Calculated properties

* Rb2LiPuCl6 in Fm-3m: r2SCAN+U atomic volume 29 Å³ per atom